Crystal & System & Method & Remark & Result \\
\hline
amorphous SiO2 surface bearing 4.1 OH groups per nm² & reaction O-H* + Mo(PhEt)2 → O-Mo(PhEt)(PhEt·H)* (Mo(PhEt)2 = bis(ethylbenzene)molybdenum) at a full inhibitor layer of acetic acid (bound by AcOH + OH* → C2H3O2* + H2O; 3.4 per nm²), less one molecule per cell,, surface cell area 1.45 nm² & optB88-vdW//r2SCAN+rVV10 & not checked against measurements; one patch of a glass that a learned potential made; the slab has a lower form & reaction energy to the adsorbed products, relative to the separated reactants 0.22 eV \\
rhombohedral AlF3 & Ti interstitial & HSE06 hybrid DFT & - & minimum Ti–F interatomic distance in charge state +3 1.96 Å; minimum Ti–F interatomic distance in charge state +2 2.09 Å; minimum Ti–F interatomic distance in charge state +1 2.17 Å; minimum Ti–F interatomic distance in charge state 0 2.15 Å; minimum Ti–F interatomic distance in charge state -1 2.07 Å; minimum Ti–F interatomic distance in charge state -2 2.07 Å \\